Calculated properties

Crystal  Symmetry  Functional  Average electron effective mass [m0]
BaCs2NpO5  Immm  r²SCAN  3.90
C14H14ClN3O2  P21  r2SCAN+rVV10  4.50
GeMgNiO4  Imma  r2SCAN+U  0.36
Cu3F12K4Li  Im-3m  r²SCAN  0.43
AgPaVS4  Imma  r²SCAN  5.40
CaZnNp2O8  Cmmm  r²SCAN  4.20
NaLi2RuH5  Immm  r²SCAN  0.54
Li2Mg3O6Pb  C2/m  r²SCAN  0.43
Li3S6Tb2Y  C2/m  r²SCAN  0.48
C5H3CoN8NaO2  C2/c  r2SCAN+rVV10  37.00
C6H7N3O  C2/c  r2SCAN+rVV10  3.40
IrP3Si3  P2_1  r²SCAN  0.62
AuRb3Te2  R-3c  r2SCAN+rVV10  0.36
C4N4PtRb2  Imma  r²SCAN  0.71
I3LiPb  P2_1/m  r2SCAN+rVV10  0.52
F6Sr2Zn  P2_1/c  r²SCAN  0.55